First-principles data

TlCu2AsS4 (I-42m); r2SCAN+rVV10; formation enthalpy -0.20 eV/atom
FeF4 (I4_1/amd); r²SCAN; formation enthalpy -2.09 eV/atom
Cu3MgO4 (Pmm2); r2SCAN+U; formation enthalpy -1.33 eV/atom
ZrNbAl (Pmmm); r²SCAN; formation enthalpy -0.38 eV/atom